First-principles data

| Formula | Case | Theory | Shortest nonbonded C···S distance between adsorbate C and surface S [Å] | Maximum change in C–F bond length upon adsorption [Å] |
|---|---|---|---|---|
| CF3(ads) on freestanding ML-MoS2 | molecular adsorption, coverage 0.72 nm⁻² | r2SCAN+rVV10 | 3.23 | 0.000 |